First-principles data

Q: What does optB88-vdW on rev-vdW-DF2 geometries give for an ordered monolayer of the phosphonic acid C11H23O3P (R-PO(OH)2 → RPO3H* + ½ H2, R = undec-10-enyl) on bare (110)-oriented tungsten surface (packing density 4.72 molecules/nm², 1 per supercell) (remark: not checked against measurements; noisy by about 0.05 eV)?
A: The Φ_bare is 5.07 eV.

Q: What does r²SCAN give for Ag migration by the vacancy mechanism in RhAl (Pm-3m) (on Rh's site, paired with a vacancy of Rh, rich limits set by the pure elements or spontaneous vacancies, ignoring other compounds) (remark: this method missed its lab check; an upper bound; diffusion in real samples may be far faster)?
A: The Ea for diffusion, equilibrium cv, Rh-rich is 5.12 eV and the Ea for diffusion, equilibrium cv, Al-rich is 3.34 eV.

Q: What does LAK on r2SCAN geometries give for a Zn atom (bonded to 4 O; to 5 O without the defect; 3.30 Å from the defect) at an O vacancy (charge 0; the missing O was bonded to 1 In and 2 Zn; nearest metals Zn at 1.2 Å, In at 1.8 Å, Zn at 2.5 Å, Zn at 3.3 Å and Zn at 3.3 Å) in a-In–Ga–Zn–O with cation ratio In:Ga:Zn = 2:1:3 (remark: such values missed their lab check; a learned potential made the glass)?
A: The C_Q(⁶⁷Zn) is 15.0 MHz.

Task: estimate the r²SCAN result for a Zn atom (bonded to 4 O; 3.80 Å from the defect) at an O vacancy holding one H (charge -1; as H on metal; the missing O was bonded to 1 In, 1 Ga and 1 Zn; nearest metals Ga at 1.6 Å, Zn at 1.7 Å, In at 2.5 Å, Zn at 3.2 Å and Ga at 3.2 Å) in a-In–Ga–Zn–O with cation ratio In:Ga:Zn = 1:2:1 (remark: not checked against measurements; a learned potential made the glass; metals trap two of the electrons, and in HSE06 such forms are almost never as stable as charge +1; without the cell's charged background, about 0.2 eV higher per unit of positive charge; with the core hole its sign may differ).
Answer: Zn 1s binding energy shift in the initial-state approximation, relative to the Zn mean in the pristine film 0.27 eV and initial-state Zn 1s core-level shift (CLS) from the same atom's binding energy in the pristine structure -0.46 eV

Q: What does r2SCAN on r2SCAN+rVV10 geometries give for an F atom (bonded to C, and to Ru of the surface) of intact adsorbed CH3F on O(2×2)/Ru(0001) surface with hcp-site O at 1/4 ML coverage (surface concentration Γ = 0.99 nm⁻²)?
A: The Bader atomic charge q(F) in the electronic ground state is -0.67 e, the final-state Bader charge of F, including the core-hole charge is -0.01 e and the extra electrons in the adsorbate's Bader volumes with the core hole relative to the ground state (overestimate of charge transfer) is 0.34.

Q: What does HSE06 give for substitutional Ni on the Hf site in zircon-type hafnium silicate?
A: The Ni–O nearest-neighbour bond length for charge -2 is 2.08 angstrom, the off-center distance of the Ni dopant, charge state -2 is 0.33 angstrom, the Ni–O nearest-neighbour bond length for charge -3 is 2.16 angstrom and the off-center distance of the Ni dopant, charge state -3 is 0.01 angstrom.

Q: What does rev-vdW-DF2//r2SCAN+rVV10 give for the etch step (*Ge)GeF3 + H2O(g) → *GeH + GeF3(OH)(g) (H2O breaking the last Ge-Ge back bond; once the site has reacted with 2 F2) on Ge(100)-2×1 with the dangling bond of every dimer atom saturated by one F (1.28 nm² surface cell) (remark: r2SCAN+rVV10 missed its lab check on barriers; a barrierless path may exist; a higher saddle may lie on the way; other bonds change too; the saddle covers only a later part of the step)?
A: The E_act (adsorbed reactants → TS) is 1.46 eV and the ETS (relative to separated reactants) is 0.58 eV.

Q: What does HSE06 give for an O vacancy with added 2 H near the interface of amorphous Al2O3 on amorphous SiO2 (0.5 Å into the amorphous SiO2 from interface 1) (remark: one site in one model; includes a wider rearrangement of the stack; this method missed its lab check)?
A: The ε(+2/0) − E_VBM, a-Al2O3 is 2.79 eV.